compound  symmetry  system  theory  formation energy before relaxation [eV]  total magnetic moment change ΔM [Bohr magnetons]
vanadium pentoxide  #62  neutral vanadium vacancy defect (Va_V), V-rich growth conditions, 4c site at fractional coordinates (0.07, 0.25, 0.11)  r2SCAN+rVV10  16.27  1
Y4MnOSe6  #186  neutral manganese vacancy defect (v_Mn), manganese chemical potential at its upper limit  r²SCAN  2.79  3
Ag2AlBS4  #82  neutral boron vacancy defect (v_B), boron chemical potential at its upper limit  r²SCAN  4.20  1
B82-Zr2Al  -  neutral aluminum vacancy defect (v_Al), aluminum chemical potential at its upper limit  r²SCAN  3.58  0.0